Computed values

Task: estimate the transition-state theory on rev-vdW-DF2//r2SCAN+rVV10 result for RuO4 adsorbed on clean ruthenium (10-10) surface (0.92 nm² surface unit cell, gas-phase pressure of 10 Pa) (remark: this method missed its lab check on desorption; a bond of the adsorbed molecule is much longer than in the gas; its electronic state is in doubt; r2SCAN+rVV10's magnetism here may be an artefact).
Answer: log10 of the equilibrium fractional coverage by the intact molecule at 250 °C, ignoring reactions 0.0